Calculated properties

compound, symmetry, theory, result
BiInPd2, "Pbcm, orthorhombic", r2SCAN, mean Bader charge (Pd) -0.53 e; mean Bader charge (In) 0.65 e; mean Bader charge (Bi) 0.42 e
SnPt2Tb, "P63/mmc, hexagonal", r2SCAN, mean Bader charge (Tb) 1.73 e; mean Bader charge (Pt) -1.18 e; mean Bader charge (Sn) 0.63 e